Q: What does r2SCAN+rVV10 give for IrTe3 (space group P2_1/c, monoclinic)?
A: The density is 8.54 g/cm³, the energy above competing phases is -11 meV/atom and the cohesive energy is 4.06 eV/atom.
In experiments on IrTe3 (phase not stated), the density is 9.5 g/cm³ (298 K).

Q: What does r2SCAN+rVV10 give for TiS3 (space group P2_1/m, monoclinic)?
A: The formation energy is -1.16 eV/atom.